Simulation summary

CHCHCCH* on Rh(211) by rev-vdW-DF2 → shortest C-Rh distance (adsorbate C, surface Rh) 2.00 Å, longest intra-adsorbate C-H bond length 1.12 Å, maximum C-C bond length within the adsorbate 1.44 Å